Calculated properties

Calculations on Cs2KV2F7 (I4/mmm) with r2SCAN+U shifted to the HSE06 gap yield an onset of direct absorption at 1 per μm of 4.34 eV, a calculated onset above band gap of 0.71 eV, an onset of direct absorption at 10 per μm of 5.73 eV, a direct absorption at 589 nm of 0.00 per μm and an efficiency of an ideal solar cell 0.5 μm thick by direct absorption of 0.0 %.